Simulation summary

With the study of a defect (r2SCAN, against HSE06's band edges), we obtain for a Br interstitial defect in gamma-TeO$_2$ a defect formation energy (DFE) with E$_F$ at the center of the band gap, under defect-favoring growth conditions of 2.84 eV and an interstitial E$_f$ at E$_F$ = E$_g$/2 (elemental chemical potential) of 1.76 eV.